Relaxed structures from a DFT study of CH3O adsorbed on Rh(211) precovered with 1.7 hfac per nm²

They can include metastable forms and reference structures, such as a clean host or a free molecule. Learned potentials proposed many of the starting structures, and made any amorphous part.

A slab (C16F18H6O7Rh120), relaxed in rev-vdW-DF2 with the first 60 atoms held:
167
Lattice="13.4753 0 0 -2.6951 13.2031 0 0 0 27.5" pbc="T T F"
Rh 6.738 0 6
Rh -0.27 1.32 6
Rh 6.199 2.641 6
Rh -0.808 3.961 6
Rh 5.66 5.281 6
Rh -1.347 6.601 6
Rh 5.121 7.922 6
Rh -1.887 9.242 6
Rh 4.582 10.562 6
Rh -2.426 11.883 6
Rh 2.156 0.44 6.778
Rh 8.624 1.76 6.778
Rh 1.617 3.081 6.778
Rh 8.085 4.401 6.778
Rh 1.078 5.721 6.778
Rh 7.546 7.042 6.778
Rh 0.539 8.362 6.778
Rh 7.007 9.682 6.778
Rh 0 11.002 6.778
Rh 6.468 12.323 6.778
Rh 11.05 0.88 7.556
Rh 4.043 2.2 7.556
Rh 10.511 3.521 7.556
Rh 3.504 4.841 7.556
Rh 9.972 6.161 7.556
Rh 2.965 7.482 7.556
Rh 9.433 8.802 7.556
Rh 2.426 10.122 7.556
Rh 8.894 11.443 7.556
Rh 1.887 12.763 7.556
Rh 0 0 8.334
Rh 6.468 1.32 8.334
Rh -0.539 2.641 8.334
Rh 5.929 3.961 8.334
Rh -1.078 5.281 8.334
Rh 5.39 6.601 8.334
Rh -1.617 7.922 8.334
Rh 4.851 9.242 8.334
Rh -2.156 10.562 8.334
Rh 4.312 11.883 8.334
Rh 8.894 0.44 9.112
Rh 1.887 1.76 9.112
Rh 8.355 3.081 9.112
Rh 1.347 4.401 9.112
Rh 7.816 5.721 9.112
Rh 0.808 7.042 9.112
Rh 7.277 8.362 9.112
Rh 0.27 9.682 9.112
Rh 6.738 11.002 9.112
Rh -0.269 12.323 9.112
Rh 4.312 0.88 9.89
Rh 10.78 2.2 9.89
Rh 3.773 3.521 9.89
Rh 10.241 4.841 9.89
Rh 3.234 6.161 9.89
Rh 9.702 7.482 9.89
Rh 2.695 8.802 9.89
Rh 9.163 10.122 9.89
Rh 2.156 11.443 9.89
Rh 8.624 12.763 9.89
Rh 6.179 2.638 10.645
Rh 5.1 7.92 10.648
Rh 11.028 11.883 10.646
Rh 13.185 1.321 10.655
Rh 12.638 3.954 10.655
Rh 5.635 5.277 10.652
Rh 12.109 6.595 10.651
Rh 11.563 9.235 10.653
Rh 4.561 10.56 10.652
Rh 4.014 13.196 10.653
Rh 2.137 0.435 11.389
Rh 8.595 1.756 11.405
Rh 1.59 3.083 11.401
Rh 8.065 4.394 11.405
Rh 1.058 5.716 11.39
Rh 7.525 7.037 11.401
Rh 0.519 8.359 11.392
Rh 6.992 9.673 11.391
Rh -0.029 10.996 11.402
Rh 6.442 12.321 11.397
Rh 11.051 0.885 12.212
Rh 4.042 2.203 12.171
Rh 3.513 4.849 12.24
Rh 9.978 6.156 12.196
Rh 2.97 7.482 12.182
Rh 9.438 8.804 12.23
Rh 2.426 10.127 12.207
Rh 8.893 11.45 12.178
Rh 1.884 12.755 12.238
Rh 10.508 3.507 12.253
Rh 0.007 0.008 13.012
Rh 6.449 1.315 13.014
Rh -0.533 2.647 13.035
Rh 5.933 3.969 13.027
Rh -1.065 5.273 13.007
Rh 5.399 6.613 13.019
Rh 11.85 7.923 13.012
Rh 4.852 9.243 13.003
Rh 11.311 10.576 13.013
Rh 4.32 11.877 13.03
Rh 8.843 0.446 13.687
Rh 1.843 1.754 13.678
Rh 8.316 3.067 13.703
Rh 1.363 4.407 13.699
Rh 7.79 5.709 13.671
Rh 0.767 7.03 13.672
Rh 7.304 8.369 13.69
Rh 0.219 9.689 13.685
Rh 6.699 10.981 13.677
Rh -0.289 12.333 13.693
Rh 4.267 0.868 14.462
Rh 10.724 2.184 14.476
Rh 3.745 3.511 14.469
Rh 10.253 4.81 14.507
Rh 3.198 6.167 14.485
Rh 9.739 7.535 14.53
Rh 2.626 8.779 14.455
Rh 9.111 10.154 14.473
Rh 2.122 11.446 14.463
Rh 8.563 12.739 14.455
O 11.198 7.071 15.932
O 4.219 2.219 15.985
C 11.091 5.799 16.247
O 8.459 7.082 16.214
H 6.261 2.605 16.308
O 3.597 6.895 16.326
C 3.385 8.207 16.34
O 9.559 10.832 16.309
C 9.337 12.141 16.331
F 0.012 5.718 16.401
O 10.438 1.812 16.529
F 5.75 8.506 16.488
C 1.996 8.681 16.506
O 1.868 11.108 16.51
F -1.78 12.461 16.487
C 7.94 12.594 16.5
C 9.831 5.158 16.632
F 13.149 1.045 16.692
F 4.534 10.306 16.7
C 8.671 5.971 16.776
H 1.318 7.862 16.769
H 7.28 11.757 16.759
C 5.333 2.404 16.87
C 4.571 8.975 16.946
C 1.538 9.976 16.946
C 10.511 12.921 16.942
C 10.159 0.666 16.967
F 12.396 3.913 16.975
C 12.342 5.259 16.962
F 6.347 5.595 17.097
H 9.878 4.222 17.19
F -0.736 9.54 17.433
F 7.895 0.227 17.511
H 5.455 1.488 17.467
H 5.109 3.253 17.532
C 7.537 5.54 17.73
C 0.417 9.961 18.013
C 9.079 0.609 18.07
F 7.709 4.279 18.186
F -1.14 5.685 18.25
F 4.566 8.815 18.294
F 10.503 12.762 18.29
F 0.214 11.175 18.538
F 8.898 1.801 18.654
F 7.491 6.369 18.792
F 0.713 9.101 19.015
F 6.695 12.909 19.022

A slab (C16F18H6O7Rh120), relaxed in rev-vdW-DF2 with the first 60 atoms held:
167
Lattice="13.4753 0 0 -2.6951 13.2031 0 0 0 27.5" pbc="T T F"
Rh 6.738 0 6
Rh -0.27 1.32 6
Rh 6.199 2.641 6
Rh -0.808 3.961 6
Rh 5.66 5.281 6
Rh -1.347 6.601 6
Rh 5.121 7.922 6
Rh -1.887 9.242 6
Rh 4.582 10.562 6
Rh -2.426 11.883 6
Rh 2.156 0.44 6.778
Rh 8.624 1.76 6.778
Rh 1.617 3.081 6.778
Rh 8.085 4.401 6.778
Rh 1.078 5.721 6.778
Rh 7.546 7.042 6.778
Rh 0.539 8.362 6.778
Rh 7.007 9.682 6.778
Rh 0 11.002 6.778
Rh 6.468 12.323 6.778
Rh 11.05 0.88 7.556
Rh 4.043 2.2 7.556
Rh 10.511 3.521 7.556
Rh 3.504 4.841 7.556
Rh 9.972 6.161 7.556
Rh 2.965 7.482 7.556
Rh 9.433 8.802 7.556
Rh 2.426 10.122 7.556
Rh 8.894 11.443 7.556
Rh 1.887 12.763 7.556
Rh 0 0 8.334
Rh 6.468 1.32 8.334
Rh -0.539 2.641 8.334
Rh 5.929 3.961 8.334
Rh -1.078 5.281 8.334
Rh 5.39 6.601 8.334
Rh -1.617 7.922 8.334
Rh 4.851 9.242 8.334
Rh -2.156 10.562 8.334
Rh 4.312 11.883 8.334
Rh 8.894 0.44 9.112
Rh 1.887 1.76 9.112
Rh 8.355 3.081 9.112
Rh 1.347 4.401 9.112
Rh 7.816 5.721 9.112
Rh 0.808 7.042 9.112
Rh 7.277 8.362 9.112
Rh 0.27 9.682 9.112
Rh 6.738 11.002 9.112
Rh -0.269 12.323 9.112
Rh 4.312 0.88 9.89
Rh 10.78 2.2 9.89
Rh 3.773 3.521 9.89
Rh 10.241 4.841 9.89
Rh 3.234 6.161 9.89
Rh 9.702 7.482 9.89
Rh 2.695 8.802 9.89
Rh 9.163 10.122 9.89
Rh 2.156 11.443 9.89
Rh 8.624 12.763 9.89
Rh 6.183 2.641 10.646
Rh 5.101 7.917 10.647
Rh 11.565 9.237 10.647
Rh 11.03 11.882 10.645
Rh 13.185 1.322 10.654
Rh 12.639 3.956 10.663
Rh 5.636 5.277 10.654
Rh 12.11 6.593 10.653
Rh 4.562 10.559 10.652
Rh 4.015 13.196 10.651
Rh 2.139 0.436 11.388
Rh 8.596 1.758 11.404
Rh 1.592 3.082 11.4
Rh 8.061 4.402 11.426
Rh 1.06 5.715 11.394
Rh 7.519 7.031 11.417
Rh 0.515 8.357 11.401
Rh 6.992 9.675 11.387
Rh -0.025 10.997 11.402
Rh 6.445 12.321 11.396
Rh 11.053 0.884 12.217
Rh 4.046 2.201 12.178
Rh 3.511 4.845 12.244
Rh 9.972 6.148 12.196
Rh 2.968 7.482 12.184
Rh 9.442 8.805 12.22
Rh 2.43 10.126 12.21
Rh 8.898 11.443 12.176
Rh 1.884 12.754 12.24
Rh 10.516 3.507 12.251
Rh 0.014 0.007 13.008
Rh 6.454 1.312 13.009
Rh -0.528 2.65 13.036
Rh 5.931 3.963 13.01
Rh -1.064 5.276 13.031
Rh 5.388 6.611 13.006
Rh -1.606 7.922 13.014
Rh 4.866 9.241 13.01
Rh -2.158 10.572 13.007
Rh 4.325 11.876 13.026
Rh 8.85 0.436 13.69
Rh 1.848 1.754 13.681
Rh 8.326 3.043 13.69
Rh 1.361 4.407 13.706
Rh 0.779 7.028 13.682
Rh 7.292 8.388 13.689
Rh 0.232 9.69 13.689
Rh 6.707 10.989 13.679
Rh -0.282 12.332 13.693
Rh 7.791 5.734 13.751
Rh 9.714 7.485 14.443
Rh 4.27 0.868 14.471
Rh 10.734 2.168 14.479
Rh 3.739 3.511 14.479
Rh 10.179 4.823 14.519
Rh 3.2 6.162 14.489
Rh 2.639 8.778 14.461
Rh 9.123 10.133 14.466
Rh 2.134 11.449 14.465
Rh 8.588 12.735 14.462
O 7.278 5.577 15.804
O 4.23 2.225 15.998
O 3.601 6.878 16.332
C 3.407 8.193 16.34
O 9.619 10.8 16.291
C 9.415 12.111 16.315
C 10.342 5.845 16.437
O 9.961 7.109 16.386
F -1.692 12.401 16.437
C 9.417 4.714 16.541
F 5.777 8.428 16.511
C 2.025 8.686 16.517
O 1.921 11.114 16.519
C 8.033 12.601 16.506
O 10.569 1.809 16.554
C 7.984 4.892 16.576
F -0.841 6.503 16.582
F 4.61 10.27 16.648
F 13.263 1 16.668
H 1.341 7.873 16.788
H 7.357 11.787 16.798
H 2.334 1.957 16.873
C 4.607 8.947 16.938
C 10.609 12.87 16.911
F 12.187 4.404 17.015
C 1.582 9.985 16.958
C 10.364 0.681 17.06
H 9.792 3.857 17.107
C 11.712 5.668 17.115
C 3.396 2.047 17.153
F 7.209 2.786 17.322
F -0.702 9.599 17.447
H 3.717 1.133 17.677
C 7.202 4.105 17.655
F 5.93 4.511 17.74
H 3.535 2.919 17.81
C 0.463 9.986 18.027
F 8.326 0.181 18.164
F 4.581 8.833 18.29
F 10.625 12.71 18.258
C 9.581 0.645 18.391
F 11.616 5.961 18.434
F 0.289 11.203 18.56
F 7.778 4.234 18.869
F 9.496 1.858 18.954
F 0.738 9.115 19.024
F 7.481 13.01 19.268

A slab (C16F18H6O7Rh120), relaxed in rev-vdW-DF2 with the first 60 atoms held:
167
Lattice="13.4753 0 0 -2.6951 13.2031 0 0 0 27.5" pbc="T T F"
Rh 6.738 0 6
Rh -0.27 1.32 6
Rh 6.199 2.641 6
Rh -0.808 3.961 6
Rh 5.66 5.281 6
Rh -1.347 6.601 6
Rh 5.121 7.922 6
Rh -1.887 9.242 6
Rh 4.582 10.562 6
Rh -2.426 11.883 6
Rh 2.156 0.44 6.778
Rh 8.624 1.76 6.778
Rh 1.617 3.081 6.778
Rh 8.085 4.401 6.778
Rh 1.078 5.721 6.778
Rh 7.546 7.042 6.778
Rh 0.539 8.362 6.778
Rh 7.007 9.682 6.778
Rh 0 11.002 6.778
Rh 6.468 12.323 6.778
Rh 11.05 0.88 7.556
Rh 4.043 2.2 7.556
Rh 10.511 3.521 7.556
Rh 3.504 4.841 7.556
Rh 9.972 6.161 7.556
Rh 2.965 7.482 7.556
Rh 9.433 8.802 7.556
Rh 2.426 10.122 7.556
Rh 8.894 11.443 7.556
Rh 1.887 12.763 7.556
Rh 0 0 8.334
Rh 6.468 1.32 8.334
Rh -0.539 2.641 8.334
Rh 5.929 3.961 8.334
Rh -1.078 5.281 8.334
Rh 5.39 6.601 8.334
Rh -1.617 7.922 8.334
Rh 4.851 9.242 8.334
Rh -2.156 10.562 8.334
Rh 4.312 11.883 8.334
Rh 8.894 0.44 9.112
Rh 1.887 1.76 9.112
Rh 8.355 3.081 9.112
Rh 1.347 4.401 9.112
Rh 7.816 5.721 9.112
Rh 0.808 7.042 9.112
Rh 7.277 8.362 9.112
Rh 0.27 9.682 9.112
Rh 6.738 11.002 9.112
Rh -0.269 12.323 9.112
Rh 4.312 0.88 9.89
Rh 10.78 2.2 9.89
Rh 3.773 3.521 9.89
Rh 10.241 4.841 9.89
Rh 3.234 6.161 9.89
Rh 9.702 7.482 9.89
Rh 2.695 8.802 9.89
Rh 9.163 10.122 9.89
Rh 2.156 11.443 9.89
Rh 8.624 12.763 9.89
Rh 6.183 2.641 10.646
Rh 5.101 7.917 10.647
Rh 11.565 9.237 10.647
Rh 11.03 11.882 10.645
Rh 13.185 1.322 10.654
Rh 12.639 3.957 10.663
Rh 5.636 5.277 10.654
Rh 12.11 6.593 10.653
Rh 4.562 10.559 10.652
Rh 4.015 13.196 10.651
Rh 2.139 0.436 11.389
Rh 8.596 1.758 11.404
Rh 1.592 3.082 11.4
Rh 8.061 4.402 11.426
Rh 1.06 5.715 11.394
Rh 7.519 7.031 11.417
Rh 0.515 8.357 11.401
Rh 6.992 9.675 11.387
Rh -0.025 10.997 11.402
Rh 6.445 12.321 11.396
Rh 11.053 0.884 12.217
Rh 4.045 2.2 12.178
Rh 3.51 4.845 12.244
Rh 9.972 6.148 12.196
Rh 2.968 7.482 12.184
Rh 9.442 8.805 12.22
Rh 2.43 10.126 12.21
Rh 8.898 11.443 12.176
Rh 1.884 12.754 12.24
Rh 10.516 3.507 12.251
Rh 0.014 0.007 13.008
Rh 6.454 1.311 13.009
Rh -0.528 2.65 13.036
Rh 5.931 3.962 13.01
Rh -1.064 5.276 13.032
Rh 5.388 6.611 13.006
Rh -1.606 7.922 13.014
Rh 4.866 9.241 13.01
Rh -2.158 10.572 13.007
Rh 4.325 11.875 13.027
Rh 8.85 0.436 13.691
Rh 1.848 1.753 13.681
Rh 8.326 3.042 13.689
Rh 1.361 4.407 13.706
Rh 0.779 7.028 13.683
Rh 7.292 8.388 13.689
Rh 0.232 9.69 13.689
Rh 6.707 10.989 13.679
Rh -0.282 12.332 13.693
Rh 7.79 5.734 13.751
Rh 9.713 7.484 14.443
Rh 4.269 0.867 14.471
Rh 10.735 2.168 14.479
Rh 3.739 3.511 14.479
Rh 10.178 4.822 14.52
Rh 3.201 6.162 14.489
Rh 2.64 8.778 14.461
Rh 9.124 10.133 14.466
Rh 2.134 11.449 14.465
Rh 8.588 12.735 14.462
O 7.276 5.575 15.803
O 4.233 2.226 15.997
O 3.602 6.878 16.332
C 3.408 8.193 16.34
O 9.621 10.802 16.291
C 9.415 12.112 16.314
C 10.339 5.842 16.437
O 9.957 7.106 16.387
F -1.691 12.401 16.439
C 9.414 4.711 16.54
F 5.778 8.428 16.508
C 2.025 8.686 16.517
O 1.922 11.114 16.519
C 8.033 12.601 16.506
O 10.569 1.809 16.554
C 7.981 4.889 16.574
F -0.845 6.501 16.587
F 13.264 1.002 16.664
F 4.61 10.27 16.651
H 1.341 7.874 16.788
H 7.358 11.785 16.798
H 2.343 1.956 16.884
C 4.608 8.946 16.938
C 10.609 12.873 16.91
F 12.183 4.401 17.015
C 1.585 9.985 16.959
C 10.363 0.681 17.059
H 9.788 3.853 17.106
C 11.708 5.664 17.117
C 3.407 2.049 17.158
F 7.205 2.784 17.323
F -0.696 9.597 17.462
H 3.733 1.138 17.683
C 7.198 4.103 17.654
F 5.926 4.509 17.738
H 3.547 2.924 17.811
C 0.471 9.987 18.034
F 8.32 0.186 18.156
F 4.583 8.83 18.29
F 10.622 12.715 18.257
C 9.576 0.644 18.388
F 11.61 5.956 18.436
F 0.298 11.205 18.566
F 7.774 4.234 18.868
F 9.495 1.857 18.954
F 0.753 9.119 19.031
F 7.471 13.006 19.265

A slab (C16F18H6O7Rh120), relaxed in rev-vdW-DF2 with the first 60 atoms held:
167
Lattice="13.4753 0 0 -2.6951 13.2031 0 0 0 27.5" pbc="T T F"
Rh 6.738 0 6
Rh -0.27 1.32 6
Rh 6.199 2.641 6
Rh -0.808 3.961 6
Rh 5.66 5.281 6
Rh -1.347 6.601 6
Rh 5.121 7.922 6
Rh -1.887 9.242 6
Rh 4.582 10.562 6
Rh -2.426 11.883 6
Rh 2.156 0.44 6.778
Rh 8.624 1.76 6.778
Rh 1.617 3.081 6.778
Rh 8.085 4.401 6.778
Rh 1.078 5.721 6.778
Rh 7.546 7.042 6.778
Rh 0.539 8.362 6.778
Rh 7.007 9.682 6.778
Rh 0 11.002 6.778
Rh 6.468 12.323 6.778
Rh 11.05 0.88 7.556
Rh 4.043 2.2 7.556
Rh 10.511 3.521 7.556
Rh 3.504 4.841 7.556
Rh 9.972 6.161 7.556
Rh 2.965 7.482 7.556
Rh 9.433 8.802 7.556
Rh 2.426 10.122 7.556
Rh 8.894 11.443 7.556
Rh 1.887 12.763 7.556
Rh 0 0 8.334
Rh 6.468 1.32 8.334
Rh -0.539 2.641 8.334
Rh 5.929 3.961 8.334
Rh -1.078 5.281 8.334
Rh 5.39 6.601 8.334
Rh -1.617 7.922 8.334
Rh 4.851 9.242 8.334
Rh -2.156 10.562 8.334
Rh 4.312 11.883 8.334
Rh 8.894 0.44 9.112
Rh 1.887 1.76 9.112
Rh 8.355 3.081 9.112
Rh 1.347 4.401 9.112
Rh 7.816 5.721 9.112
Rh 0.808 7.042 9.112
Rh 7.277 8.362 9.112
Rh 0.27 9.682 9.112
Rh 6.738 11.002 9.112
Rh -0.269 12.323 9.112
Rh 4.312 0.88 9.89
Rh 10.78 2.2 9.89
Rh 3.773 3.521 9.89
Rh 10.241 4.841 9.89
Rh 3.234 6.161 9.89
Rh 9.702 7.482 9.89
Rh 2.695 8.802 9.89
Rh 9.163 10.122 9.89
Rh 2.156 11.443 9.89
Rh 8.624 12.763 9.89
Rh 13.188 1.319 10.647
Rh 6.18 2.635 10.643
Rh 4.563 10.556 10.648
Rh 11.025 11.877 10.644
Rh 4.016 13.196 10.649
Rh 12.646 3.96 10.653
Rh 5.634 5.278 10.651
Rh 12.101 6.596 10.662
Rh 5.105 7.918 10.65
Rh 11.571 9.234 10.652
Rh 2.129 0.432 11.401
Rh 8.598 1.757 11.399
Rh 1.6 3.083 11.395
Rh 8.056 4.394 11.405
Rh 1.054 5.718 11.401
Rh 7.518 7.038 11.429
Rh 0.519 8.356 11.397
Rh 6.99 9.667 11.419
Rh -0.026 10.993 11.402
Rh 6.447 12.313 11.396
Rh 11.054 0.88 12.177
Rh 4.041 2.2 12.17
Rh 10.517 3.523 12.219
Rh 3.509 4.849 12.239
Rh 9.975 6.144 12.249
Rh 2.963 7.488 12.186
Rh 9.434 8.788 12.194
Rh 2.423 10.127 12.195
Rh 8.91 11.446 12.219
Rh 1.89 12.753 12.233
Rh 0.01 -0.001 13.011
Rh 6.473 1.31 13.02
Rh -0.521 2.652 13.008
Rh 5.914 3.955 13.012
Rh -1.07 5.275 13.027
Rh 5.386 6.601 13.014
Rh -1.595 7.925 13.028
Rh 4.861 9.254 12.995
Rh -2.15 10.564 13.009
Rh 4.327 11.881 13.016
Rh 8.865 0.429 13.684
Rh 1.846 1.757 13.68
Rh 8.31 3.073 13.695
Rh 1.361 4.413 13.703
Rh 7.787 5.68 13.69
Rh 0.782 7.034 13.696
Rh 0.257 9.679 13.694
Rh 6.757 11.022 13.689
Rh -0.278 12.325 13.696
Rh 7.254 8.361 13.769
Rh 9.163 10.123 14.441
Rh 4.272 0.866 14.455
Rh 10.751 2.174 14.467
Rh 3.744 3.515 14.471
Rh 10.197 4.807 14.477
Rh 3.2 6.167 14.491
Rh 9.658 7.462 14.507
Rh 2.707 8.817 14.485
Rh 2.117 11.438 14.462
Rh 8.586 12.773 14.462
O 6.797 8.133 15.859
O 4.282 2.23 15.971
H 4.923 8.858 16.126
H 6.318 2.707 16.18
C 3.883 9.192 16.207
O 11.811 0.234 16.278
C 11.625 1.547 16.3
F 0.526 1.785 16.404
O 3.468 6.819 16.371
C 9.85 8.502 16.412
O 9.432 9.753 16.383
O 2.866 11.388 16.406
C 10.254 2.057 16.524
C 8.964 7.34 16.536
C 2.984 8.056 16.463
F -1.348 9.184 16.475
F -0.65 3.623 16.582
O 10.112 4.467 16.558
C 7.542 7.518 16.652
C 3.758 10.555 16.689
H 9.579 1.254 16.849
C 5.44 2.438 16.793
C 12.841 2.3 16.866
F 11.702 7.077 16.925
C 11.239 8.343 17.043
F 6.107 10.844 17.032
C 9.941 3.348 17.093
H 9.379 6.508 17.111
F 0.905 7.218 17.243
H 5.646 1.508 17.345
H 5.22 3.251 17.5
C 1.848 8.15 17.48
F 1.258 9.366 17.492
F 6.623 5.557 17.605
C 4.897 11.073 17.603
F 4.791 12.393 17.832
C 6.85 6.871 17.876
F 12.856 2.179 18.216
F 5.681 7.457 18.157
F 8.001 2.87 18.375
F 11.186 8.635 18.365
C 9.274 3.341 18.487
F 2.34 7.929 18.726
F 4.871 10.428 18.789
F 9.225 4.566 19.024
F 7.634 6.943 18.969
F 9.936 2.525 19.33

A slab (C15F18H3O6Rh120), relaxed in rev-vdW-DF2 with the first 60 atoms held:
162
Lattice="13.4753 0 0 -2.6951 13.2031 0 0 0 27.5" pbc="T T F"
Rh 6.738 0 6
Rh -0.27 1.32 6
Rh 6.199 2.641 6
Rh -0.808 3.961 6
Rh 5.66 5.281 6
Rh -1.347 6.601 6
Rh 5.121 7.922 6
Rh -1.887 9.242 6
Rh 4.582 10.562 6
Rh -2.426 11.883 6
Rh 2.156 0.44 6.778
Rh 8.624 1.76 6.778
Rh 1.617 3.081 6.778
Rh 8.085 4.401 6.778
Rh 1.078 5.721 6.778
Rh 7.546 7.042 6.778
Rh 0.539 8.362 6.778
Rh 7.007 9.682 6.778
Rh 0 11.002 6.778
Rh 6.468 12.323 6.778
Rh 11.05 0.88 7.556
Rh 4.043 2.2 7.556
Rh 10.511 3.521 7.556
Rh 3.504 4.841 7.556
Rh 9.972 6.161 7.556
Rh 2.965 7.482 7.556
Rh 9.433 8.802 7.556
Rh 2.426 10.122 7.556
Rh 8.894 11.443 7.556
Rh 1.887 12.763 7.556
Rh 0 0 8.334
Rh 6.468 1.32 8.334
Rh -0.539 2.641 8.334
Rh 5.929 3.961 8.334
Rh -1.078 5.281 8.334
Rh 5.39 6.601 8.334
Rh -1.617 7.922 8.334
Rh 4.851 9.242 8.334
Rh -2.156 10.562 8.334
Rh 4.312 11.883 8.334
Rh 8.894 0.44 9.112
Rh 1.887 1.76 9.112
Rh 8.355 3.081 9.112
Rh 1.347 4.401 9.112
Rh 7.816 5.721 9.112
Rh 0.808 7.042 9.112
Rh 7.277 8.362 9.112
Rh 0.27 9.682 9.112
Rh 6.738 11.002 9.112
Rh -0.269 12.323 9.112
Rh 4.312 0.88 9.89
Rh 10.78 2.2 9.89
Rh 3.773 3.521 9.89
Rh 10.241 4.841 9.89
Rh 3.234 6.161 9.89
Rh 9.702 7.482 9.89
Rh 2.695 8.802 9.89
Rh 9.163 10.122 9.89
Rh 2.156 11.443 9.89
Rh 8.624 12.763 9.89
Rh 6.18 2.639 10.649
Rh 5.104 7.919 10.647
Rh 11.563 9.235 10.646
Rh 11.029 11.882 10.646
Rh 13.185 1.321 10.654
Rh 12.638 3.956 10.663
Rh 5.641 5.274 10.653
Rh 12.107 6.593 10.653
Rh 4.564 10.56 10.652
Rh 4.017 13.2 10.653
Rh 2.138 0.434 11.387
Rh 8.597 1.757 11.401
Rh 1.59 3.082 11.398
Rh 8.062 4.401 11.424
Rh 1.053 5.717 11.392
Rh 7.52 7.032 11.415
Rh 0.51 8.356 11.4
Rh 6.994 9.676 11.388
Rh -0.03 10.993 11.4
Rh 6.444 12.322 11.395
Rh 11.053 0.883 12.219
Rh 4.043 2.2 12.183
Rh 3.504 4.867 12.212
Rh 9.97 6.145 12.196
Rh 2.965 7.49 12.178
Rh 9.44 8.804 12.22
Rh 2.431 10.116 12.206
Rh 8.896 11.444 12.178
Rh 1.888 12.731 12.214
Rh 10.514 3.505 12.251
Rh 0.016 0.011 13.006
Rh 6.452 1.314 13.023
Rh -0.526 2.646 13.033
Rh 5.929 3.962 13.022
Rh -1.07 5.275 13.032
Rh 5.386 6.611 13.005
Rh -1.607 7.921 13.014
Rh 4.867 9.242 13.011
Rh 11.314 10.57 13.005
Rh 4.322 11.875 13.028
Rh 8.848 0.434 13.691
Rh 1.876 1.761 13.688
Rh 8.321 3.041 13.688
Rh 1.358 4.411 13.703
Rh 7.788 5.736 13.745
Rh 0.779 7.024 13.683
Rh 7.29 8.389 13.689
Rh 0.229 9.693 13.689
Rh 6.707 10.992 13.679
Rh -0.284 12.328 13.691
Rh 4.253 0.887 14.418
Rh 3.735 3.49 14.422
Rh 9.711 7.483 14.444
Rh 10.736 2.167 14.477
Rh 10.176 4.822 14.517
Rh 3.202 6.16 14.489
Rh 2.64 8.777 14.458
Rh 9.123 10.134 14.465
Rh 2.129 11.446 14.464
Rh 8.59 12.737 14.464
O 7.277 5.583 15.803
O 3.608 6.879 16.322
C 3.409 8.194 16.336
O 9.626 10.797 16.288
C 9.434 12.109 16.313
C 10.31 5.85 16.446
O 9.909 7.107 16.392
F -1.669 12.374 16.401
C 9.408 4.705 16.548
C 7.973 4.829 16.524
F 5.777 8.44 16.503
C 2.024 8.677 16.515
O 1.903 11.103 16.509
C 8.06 12.614 16.514
F -0.169 0.988 16.64
O 10.607 1.821 16.556
F -0.882 6.544 16.579
F 4.6 10.275 16.649
H 1.344 7.86 16.785
H 7.377 11.809 16.816
C 4.606 8.951 16.935
C 10.645 12.861 16.889
F 12.178 4.439 17.018
C 1.575 9.974 16.955
C 10.419 0.7 17.078
F 7.378 2.603 17.096
H 9.796 3.845 17.099
C 11.686 5.695 17.119
F 5.859 4.143 17.411
F -0.706 9.59 17.449
C 7.174 3.898 17.469
C 0.461 9.971 18.03
F 10.675 12.703 18.235
F 8.463 0.147 18.299
F 4.583 8.832 18.286
C 9.704 0.675 18.448
F 11.591 5.991 18.436
F 0.292 11.182 18.573
F 7.583 4.033 18.747
F 9.591 1.902 18.976
F 0.739 9.089 19.016
F 7.687 13.099 19.317
